First-principles data

formula	case	functional	energy of mixing from HfTaS2Se2 and HfTaS2Te2 as such sheets [meV/atom]
Ta2Hf2S4TeSe3	ultrathin sheet	GGA-PBE	1.196
HfTaS2TeSe	sheet	GGA-PBE	1.893